{"compound": "Cl added to a Ga dangling bond backed by two As and one O, near the interface between Al2O3 and the cation-terminated (001) face of In0.5Ga0.5As", "system": "0.3 Å into In0.5Ga0.5As from its cation-terminated (001) underside, which forms interface 2 with Al2O3", "method": "r2SCAN", "remark": "one site in one model; shallow levels aren't counted; a lower structure may be missing; the passivant also bonds to other atoms", "charge state stable throughout the band gap of In0.5Ga0.5As [e]": 0.00}